Simulation summary

At the DFT-PBE level, MnBiFeRuO6 (R3) (remark: not the ground state) shows a largest spin moment on one atom of 3.365 μB.